Simulation summary

According to r2SCAN meta-GGA, La8Co2C in C2/m has a per-atom electron population of the occupied La(5d) states of 2.2, a band center ε_5d − EF of occupied La states of -1.38 eV, a per-atom electron population of the occupied La(4f) states of 0.2, a band center ε_4f − EF of occupied La states of -1.25 eV, a per-atom electron population of the occupied Co(3d) states of 7.9 and a band center ε_3d − EF of occupied Co states of -1.58 eV.

According to r2SCAN meta-GGA, LaPd5Al2 in Immm, No. 71 has a per-atom electron population of the occupied Al(3p) states of 1.9 and a band center ε_3p − EF of occupied Al states of -3.52 eV.

At the r2SCAN+rVV10 level, FrZn2Br5 in P21/m, No. 11 shows a per-atom electron population of the occupied Zn(3d) states of 10, a band center ε_3d − E_VBM of occupied Zn states of -5.72 eV, a per-atom electron population of the occupied Br(4p) states of 5.6 and a band center ε_4p − E_VBM of occupied Br states of -1.41 eV.

According to r2SCAN meta-GGA, Sr8Pd2Pt in C2/m, No. 12 has a per-atom electron population of the occupied Pd(4d) states of 9.8, a band center ε_4d − EF of occupied Pd states of -2.76 eV, a per-atom electron population of the occupied Pt(5d) states of 9.6 and a band center ε_5d − EF of occupied Pt states of -3.10 eV.

At the r2SCAN meta-GGA level, K2Ag2TeO6 in C2/m, No. 12 shows a per-atom electron population of the occupied K(3p) states of 6.0, a band center ε_3p − E_VBM of occupied K states of -12.56 eV, a per-atom electron population of the occupied Ag(4d) states of 9.5, a band center ε_4d − E_VBM of occupied Ag states of -3.04 eV, a per-atom electron population of the occupied Te(5s) states of 0.7 and a band center ε_5s − E_VBM of occupied Te states of -9.61 eV.

According to r2SCAN meta-GGA, Sc4MgCuGa2 in R-3m, No. 166 has a per-atom electron population of the occupied Ga(4p) states of 3.0 and a band center ε_4p − EF of occupied Ga states of -2.31 eV.

According to r2SCAN meta-GGA, Pd6Ag5Au in Cmmm, No. 65 has a per-atom electron population of the occupied Pd(4d) states of 9.5, a band center ε_4d − EF of occupied Pd states of -1.99 eV, a per-atom electron population of the occupied Ag(4d) states of 9.8, a band center ε_4d − EF of occupied Ag states of -4.29 eV, a per-atom electron population of the occupied Au(5d) states of 9.7 and a band center ε_5d − EF of occupied Au states of -4.04 eV.

According to r2SCAN meta-GGA, Y3Ni4Sn4 in Immm, No. 71 has a per-atom electron population of the occupied Sn(5p) states of 3.1 and a band center ε_5p − EF of occupied Sn states of -2.88 eV.

At the r2SCAN meta-GGA level, La3Pd13B2 in P6/mmm, No. 191 shows a per-atom electron population of the occupied La(5d) states of 1.9, a band center ε_5d − EF of occupied La states of -2.89 eV, a per-atom electron population of the occupied La(4f) states of 0.2, a band center ε_4f − EF of occupied La states of -2.29 eV, a per-atom electron population of the occupied Pd(4d) states of 9.2 and a band center ε_4d − EF of occupied Pd states of -2.98 eV.

According to r2SCAN meta-GGA, CeCoGe3 in I4mm, No. 107 has a per-atom electron population of the occupied Ge(4s) states of 1.4, a band center ε_4s − EF of occupied Ge states of -8.65 eV, a per-atom electron population of the occupied Ge(4p) states of 2.6 and a band center ε_4p − EF of occupied Ge states of -3.48 eV.

At the r2SCAN meta-GGA level, SrB2S4 in P21/c, No. 14 shows a per-atom electron population of the occupied B(2p) states of 2.3, a per-atom electron population of the occupied S(3p) states of 4.6 and a band center ε_3p − E_VBM of occupied S states of -2.79 eV.

According to r2SCAN meta-GGA, Pd5AuSn3 in P63/mcm, No. 193 has a per-atom electron population of the occupied Pd(4d) states of 9.4, a band center ε_4d − EF of occupied Pd states of -3.22 eV, a per-atom electron population of the occupied Au(5d) states of 9.7, a band center ε_5d − EF of occupied Au states of -4.60 eV, a per-atom electron population of the occupied Sn(5s) states of 1.4 and a band center ε_5s − EF of occupied Sn states of -8.16 eV.